Simulation summary

| Compound | System | Functional | Remark | Log10 of the uptake rate on W(110) over that on HfO2 (250 °C) | Log10 of the uptake rate on W(110) over that on HfO2 (400 °C) | Log10 of the uptake rate on W(110) over that on HfO2 (550 °C) |
|---|---|---|---|---|---|---|
| clean W(110) vs. amorphous HfO2 with 6.7 OH/nm² | initial uptake of MoO2Cl2 after the inhibitor 3-hexyne (100 Pa; a full layer wherever it stays), precursor partial pressure 10 Pa | transition-state theory on optB88-vdW//r2SCAN+rVV10 (no better than guessing on published processes) | r2SCAN+rVV10 missed its lab check on sticking probabilities; first steps on ideal surfaces, not a film's selectivity; one patch of a glass that a learned potential made; this approach missed its lab check on selectivity; uptake on W(110) is rough | -4.8 | -4.8 | -4.6 |